Calculated properties

compound  symmetry  system  method  result
CaK₂Br₄  C2/m  (100) slab, 18.3 Å film  N12-SX  CBM depth below vacuum 1.4 eV
Cd₂Mg₂Cs₄SbAs₃  Fmm2  -  GGA-PBEsol  formation energy -0.5 eV atom⁻¹